PET-OMAD-S (machine-learned potential) predicts that Al<sub>2</sub>OsCo (P4/mmm, tetragonal) has a bulk modulus of 209 GPa.